Computed values

Task: estimate the a mean-field microkinetic model on r2SCAN+rVV10//rev-vdW-DF2 (worse than guessing on published processes) result for Ir-on-Ir(111) thermal ALD (Ir(C5H5)(CO)2 → CH3CH2I → H2) (doses: 10 Pa for 2 s then 100 Pa for 10 s then 100 Pa for 10 s, with 5 s purges) (remark: this model missed its lab check; the precursor already loosens a ligand as it lands; the model has no sink for the precursor's carbon, so any that stays limits growth; near this end, the cycles swing, perhaps falsely, and their mean is taken).
Answer: T_low of the atomic layer deposition window, scanned from 50 to 400 °C 300 °C

Task: estimate the a mean-field microkinetic model on r2SCAN+rVV10//rev-vdW-DF2 (worse than guessing on published processes) result for thermal ALD of Rh on Rh(111) from Rh(acac)(cod), then H2O (doses: 10 Pa for 2 s then 100 Pa for 10 s, with 5 s purges, acac: acetylacetonate, cod: 1,5-cyclooctadiene) (remark: this model missed its lab check; the model has no sink for the precursor's carbon, so any that stays limits growth; the slab's lower magnetic state isn't used; near this end, the cycles swing, perhaps falsely, and their mean is taken).
Answer: T_low of the atomic layer deposition window, scanned from 50 to 400 °C 375 °C

Q: What does a mean-field microkinetic model on rev-vdW-DF2 (worse than guessing on published processes) give for thermal ALD of Ru on Ru(10-15) from Ru(C2H5)Cp(CO)2, then O3, then H2 (doses: 10 Pa for 2 s then 100 Pa for 10 s then 100 Pa for 10 s, with 5 s purges) (remark: this model missed its lab check; every site acts as a step edge in the model; the precursor already loosens a ligand as it lands; the model has no sink for the precursor's carbon, so any that stays limits growth; the precursor may go on decomposing, so the real window may end far lower; the film may be impure)?
A: The T_low of the atomic layer deposition window, scanned from 50 to 400 °C is 150 °C.